Calculated properties

Q: What does HSE give for Cs2S8O25 (P1, #1)?
A: The theoretical band gap is 6.32 eV.

Q: What does r²SCAN give for Zr2Sb2N (P-3m1, #164)?
A: The theoretical band gap is 0.00 eV.

Q: What does HSE give for Mg4KP3 (Cmcm, #63)?
A: The theoretical band gap is 2.42 eV.

Q: What does HSE give for W3ZnBi4O16 (Ccc2, #37)?
A: The theoretical band gap is 3.31 eV.

Q: What does HSE give for Hf5H4S2 (I4/mmm, #139)?
A: The theoretical band gap is 0.00 eV.

Task: estimate the r²SCAN result for Hg2Cu (Immm, #71).
Answer: theoretical band gap 0.00 eV

Q: What does HSE give for Be2Cd5O7 (Cc, #9)?
A: The theoretical band gap is 2.12 eV.

Task: estimate the HSE result for Si9O4N7 (P21, #4).
Answer: theoretical band gap 2.18 eV